Simulation summary

We ran r2SCAN+rVV10 on BeGa2Se4 (space group I-4) and found that its theoretical E_g^dir is 2.33 eV. We ran HSE06 on HgBe3I6 (space group R-3) and found that its theoretical E_g^dir is 3.63 eV. We ran HSE06 on LiSrGaN2 (space group P2_1/c) and found that its theoretical E_g^dir is 3.06 eV and its theoretical band gap including spin-orbit coupling is 3.05 eV. We ran HSE06 on Mg2Al2GeTe3 (space group P2_1) and found that its theoretical E_g^dir is 1.93 eV and its ΔE vs. competing phases is 71 meV/atom. We ran HSE06 on Bi4Sb3Br21 (space group R3) and found that its theoretical E_g^dir is 2.41 eV and its theoretical band gap including spin-orbit coupling is 1.49 eV. We ran HSE06 on NaCoTiO4 (space group P2_1/m) and found that its theoretical E_g^dir is 4.24 eV. When SbAsTeSe2 (space group P2_1/c) is calculated with HSE06+D3, the theoretical E_g^dir is 1.28 eV, the theoretical band gap including spin-orbit coupling is 0.97 eV, the theoretical density is 6.09 g cm⁻³ and the ΔE vs. competing phases is 33 meV/atom. We ran HSE06 on rhombohedral HgTiO3 (space group R3c) and found that its theoretical E_g^dir is 2.86 eV, its theoretical band gap including spin-orbit coupling is 2.80 eV, its theoretical density is 8.59 g cm⁻³ and its ΔE vs. competing phases is 98 meV/atom. When Hf2SnO6 (space group Pbcn) is calculated with HSE06, the theoretical E_g^dir is 5.47 eV and the theoretical band gap including spin-orbit coupling is 5.45 eV. We ran HSE06 on Na2Si2O5 (space group P2_1/c) and found that its theoretical E_g^dir is 6.38 eV. We ran HSE06 on YSc3Zr10O26 (space group P-1) and found that its theoretical E_g^dir is 5.38 eV. When AgCuZnSiS4 (space group I-4) is calculated with HSE06, the theoretical E_g^dir is 2.87 eV, the theoretical band gap including spin-orbit coupling is 2.86 eV, the theoretical density is 4.16 g cm⁻³ and the ΔE vs. competing phases is 0 meV/atom.